## (001) Mg6Ga5Al surface in Immm, film thickness 19.2 Å
MACE-MPA-0 (machine-learned potential) results
surface energy: 0.59 J/m2

## (100) MgPdGa surface in I4mm, film thickness 6.5 Å
WC results
remark: doubtful: it includes the strain energy of another functional's geometry
surface energy: 1.44 J/m2

## (010) Sr2PdAuIn4 surface in Amm2, film thickness 4.6 Å
r²SCAN+SOC results
remark: doubtful: it includes the strain energy of another functional's geometry
surface energy: 0.86 J/m2

## (010) Ag2CdSiS3Se surface in Cm, film thickness 3.9 Å
MACE-MPA-0+D3(BJ) (machine-learned potential) results
surface energy: 0.56 J/m2

## (11-20) Zr2GaC surface in R3m, film thickness 8.2 Å
r²SCAN+SOC results
remark: doubtful: it includes the strain energy of another functional's geometry
surface energy: 1.90 J/m2

## Sc3MnC3 in Cmcm, (001) surface, 11.7 Å film
HSE06 results
remark: doubtful: it includes the strain energy of another functional's geometry
surface energy: 1.43 J/m2

## Cs2PuO2Cl4 in C2/m, (001) surface, 5.9 Å film
PBEsol+SOC results
remark: doubtful: differences from other cells or methods may come from unequal k-meshes, smearings or other settings
surface energy: 0.06 J/m2

## (110) PtGaGe surface in F-43m, film thickness 6.3 Å
MACE-MPA-0 (machine-learned potential) results
surface energy: 0.81 J/m2